{"formula": "gas-phase reaction CH3C(O)OH + cyclo[OSiH2OSiH2OSiH2OSiH2] → CH3C(O)OSiH2OSiH2OSiH2OSiH2OH", "case": "second reactant: a molecular model of a siloxane ring of four Si; surface modeled: silica", "xc": "ωB97M-V//ωB97X-D3(BJ)", "remark": "not checked against measurements", "enthalpy barrier at 298 K with respect to the free reactants on the singlet potential energy surface [kJ/mol]": 43.4}
{"formula": "gas-phase reaction Zr(MeCp)2Me(OMe) + H2O → Zr(MeCp)Me(OH)(OMe) + MeCpH", "xc": "PBE0-D3(BJ)", "remark": "not checked against measurements; the barrier from the reactants' complex may be much higher", "ΔH^‡ at 298 K for one step, referenced to isolated reactants [kJ/mol]": 77.7, "entropy of the transition state relative to the separated reactants at 298 K and 1 bar, single step [J/(mol K)]": -148}
{"formula": "gas-phase reaction SeF2 + H2O → SeF(OH) + HF", "xc": "CCSD(T)//PBE0-D3(BJ)", "remark": "not checked against measurements; the barrier from the reactants' complex may be much higher", "ΔH^‡ at 298 K for one step, referenced to isolated reactants [kJ/mol]": 111.8}
{"formula": "gas-phase protolysis Si(CH3)3(N(CH3)2) + HCOOH → Si(CH3)3(OCHO) + HN(CH3)2", "xc": "ωB97M-V//ωB97X-D3(BJ)", "remark": "this method missed its lab check on activation energies", "enthalpy barrier at 298 K with respect to the free reactants on the singlet potential energy surface [kJ/mol]": 5.8}
{"formula": "gas-phase reaction Al(CH3CH(CH2)CH3)2(CH3) → AlH(CH3CH(CH2)CH3)(CH3) + CH3C(CH2)CH3", "xc": "rev-vdW-DF2//PBE0-D3(BJ)", "remark": "the same calculation in ωB97M-V missed its lab check on main-group barriers; the saddle lies below the separated products", "activation enthalpy at 298 K (one step) [kJ/mol]": 81.9}
{"formula": "gas-phase reaction Pt(MeCp)(CH3)3 → Pt(MeCp)(CH3) + C2H6", "xc": "r²SCAN-D4//PBE0-D3(BJ)", "remark": "the same calculation in ωB97M-V missed its lab check on main-group barriers", "activation enthalpy at 298 K (one step) [kJ/mol]": 196.3}
{"formula": "gas-phase reaction AlH3(NEtMe2) + NH3 → AlH2(NH2)(NEtMe2) + H2", "xc": "ωB97M(2)//PBE0-D3(BJ)", "remark": "not checked against measurements; the barrier from the reactants' complex may be much higher", "ΔH^‡ at 298 K for one step, referenced to isolated reactants [kJ/mol]": 79.3}
{"formula": "protonolysis reaction SiH(CH3)3(g) + HI(g) → SiI(CH3)3(g) + H2(g)", "xc": "PW6B95-D3(BJ)//ωB97X-D3(BJ)", "remark": "the same calculation in ωB97M-V missed its lab check on activation energies", "enthalpy barrier at 298 K with respect to the free reactants on the singlet potential energy surface [kJ/mol]": 111.2}